Calculated properties

An O atom (bonded to 2 In and 1 Zn; to 3 In and 1 Zn without the defect; 2.16 Å from the defect) at an O vacancy (charge +2; the missing O was bonded to 3 In and 2 Zn; nearest metals Zn at 2.2 Å, In at 2.4 Å, In at 2.4 Å, Zn at 2.4 Å and In at 2.6 Å) in amorphous In-Zn oxide (In:Zn = 1:2) was studied in r2SCAN meta-GGA (remark: not checked against measurements; a learned potential made the glass; without the cell's charged background, about 0.2 eV higher per unit of positive charge; with the core hole its sign may differ), where its initial-state contribution to the O 1s binding energy shift from the average over O atoms in the defect-free film equals 0.32 eV and its initial-state O 1s core-level binding energy shift relative to the same atom in the defect-free structure equals 0.40 eV.
aniline adsorbed on Mo(110), with half a layer of O in threefold hollows (2×1) (intact molecule, surface coverage 0.89 nm^-2) was studied in rev-vdW-DF2, where its min. d(N–Mo), adsorbate N to surface Mo equals 2.39 Å.
an O vacancy in a stack of monoclinic HfO2(001) between TiN(111) electrodes (8.4 Å from the electrode's outer plane at interface 1, in the monoclinic HfO2, at a site bonded to 3 Hf, 6.3×10¹³ per cm²) was studied in LAK (remark: one site in one model), where its stable charge state for E_F at the electrode Fermi level equals 0.00 e and its defect-to-electrode electron transfer (Bader charge analysis) equals 0.01.
Within r²SCAN-D4//ωB97X-D3(BJ), the gas-phase dissociative ionization e⁻ + MoHCl2 → MoCl2⁺ + H + 2 e⁻ (remark: not checked against measurements) is found to have a 0 K thermochemical threshold energy of 11.01 eV.
Within rev-vdW-DF2, the reaction cyclo[CH(CH2CH3)CH2CH2CH2CH2]* → cyclo[C(CH2CH3)CH2CH2CH2CH2]* + H* on Si-terminated CoSi2(111) is found to have a C-H bond length in the transition state (breaking bond) of 1.64 Å, a rigid-slab imaginary frequency at the first-order saddle point, given as a positive number of 1108 cm⁻¹, a q_Bader(ads) at the TS of -0.27 e and a zero-point energy contribution to the forward activation barrier of -0.16 eV.
SiFCH3 adsorbed on the W(110) surface was studied in RPBE//rev-vdW-DF2 (remark: the same calculation in rev-vdW-DF2 missed its lab check), where its formation energy referenced to gas-phase CH4, SiH4, HF and H2 equals -1.49 eV.
Within r2SCAN meta-GGA, LiIrAl2 in Fm-3m, cubic (remark: not checked against measurements) is found to have a G/A (ballistic) across (001) of 0.892 ×10¹⁵ S/m², a G/A (ballistic) across (110) of 0.883 ×10¹⁵ S/m², a G/A (ballistic) across (111) of 0.872 ×10¹⁵ S/m² and an orientation-averaged ballistic conductance per unit area of 0.887 ×10¹⁵ S/m².
Within DFT (PBEsol), Hf0.5Zr0.5O2 in space group Pca2₁ (No. 29) (ε_biax = -3%, (111) film, one Hf16Zr16O64 SQS, monodomain, axes: 1 long, 3 along P (P = 0 in fluorite)) (remark: not checked against measurements) is found to have an elastic stiffness constant C11 of 443 GPa, an elastic stiffness constant C22 of 409 GPa, an elastic stiffness constant C33 of 374 GPa, an elastic stiffness constant C23 of 140 GPa, an elastic stiffness constant C13 of 147 GPa and an elastic stiffness constant C12 of 194 GPa.
Within HSE06 hybrid DFT, N on O's site in amorphous In-Ga-Zn oxide (In:Ga:Zn = 4:2:3) (remark: a learned potential made the glass; not checked against measurements, and a related check on crystals missed) is found to have an intersite standard deviation of the energy change on filling the oxygen vacancy (per ½N2 consumed, vacant site charge 0, filled site charge -1, ε_F at the CBM) of 0.68 eV.
the gas-phase dissociative ionization e⁻ + Ti(iPr)Cl3 → Ti(iPr)Cl2⁺ + Cl + 2 e⁻ was studied in PBE0-D3(BJ)//ωB97X-D3(BJ) (remark: not checked against measurements), where its 0 K thermochemical threshold energy equals 11.63 eV.
Within rev-vdW-DF2 on r²SCAN+rVV10 geometries, one Re atom on free-standing monolayer h-BN with a four-atom hole (one B and its three neighbours) (remark: the same calculation in r2SCAN+rVV10 missed its lab check; the path didn't fully converge; a second code binds it more weakly) is found to have an energy at the top of the pass-through barrier, relative to the atom far from the sheet of -3.30 eV.
Within RPBE//r²SCAN+rVV10, the etch step (*Ge)2(*SiH)Ge(OH) + H2O(g) → (*Ge)(*SiH)Ge(OH)2 + *GeH (H2O breaking the Ge-Ge back bond) on (100) surface of Si0.5Ge0.5 in the 2×1 reconstruction with one H at each end of every dimer (1.22 nm² slab model) (remark: r2SCAN+rVV10 missed its lab check on barriers; one random arrangement of the alloy) is found to have an E_act (adsorbed reactants → TS) of 1.61 eV, an energy of the transition state with respect to the infinitely separated reactants of 1.58 eV and a back-reaction barrier of 0.79 eV.
CH3C(CH3)N(ads) on NiSi(111) with Ni/Si termination was studied in optB88-vdW//rev-vdW-DF2 (remark: the same calculation in rev-vdW-DF2 missed its lab check), where its formation energy E_f with respect to gaseous CH4, NH3 and H2 equals 1.50 eV.
a neutral Ar atom interacting with a neutral Nb atom in vacuum (lowest-energy state found, with respect to the isolated atoms) was studied in scalar-relativistic r²SCAN (remark: not checked against measurements), where its interaction energy at a separation of 1.2 Å equals 57.75 eV, its interaction energy at a separation of 1.3 Å equals 39.45 eV, its interaction energy at a separation of 1.4 Å equals 27.12 eV, its interaction energy at a separation of 1.5 Å equals 18.58 eV, its interaction energy at a separation of 1.6 Å equals 12.62 eV and its interaction energy at a separation of 1.8 Å equals 5.563 eV.
The V_B defect in boron nitride (BN) in F-43m, cubic (charge -2, spin 1/2, about C3v symmetry, nucleus: B with 4 N at 1.47 to 1.60 Å, 3.06 Å from the atom with the most spin, mean of 6 alike) was studied in HSE06 hybrid DFT, where its C_Q(¹¹B) equals -1.38 MHz, its quadrupolar asymmetry parameter η_Q equals 0.08, its net spin within the atom's Voronoi cell equals -0.002 electrons and its integrated p spin density inside the atomic PAW sphere equals -0.001 electrons.
aqueous Si-O scission with the HF/H3O⁺ pair as the etchant (SiF3-OSi(OSiH3)3 cluster for SiO2) (associative reaction path, 1 M etchant as a preformed complex, 3 added explicit waters) was studied in LC-ωPBE-D3(BJ)/SMD//B3LYP-D4 (remark: this method missed its lab check), where its complexation free energy at 25 °C (reactant complex minus separated reactants) equals 37.0 kJ mol⁻¹, its first transition-state free energy with respect to infinitely separated reactants (silicon–fluorine bond formation and hydrogen transfer, 25 °C) equals 49.9 kJ mol⁻¹, its Gibbs energy change from the separated reactants to the first intermediate (adduct) at 25 °C equals 32.5 kJ mol⁻¹, its ΔG_TS2 relative to the free reactants (Si-O bond forming, T = 25 °C) equals 45.1 kJ mol⁻¹, its relative free energy at 25 °C of the adduct formed as the second intermediate, with the sum of the isolated reactants set to zero equals 34.8 kJ mol⁻¹ and its relative Gibbs energy of intermediate 3 (adduct, 25 °C, separated reactants = 0) equals 22.6 kJ mol⁻¹.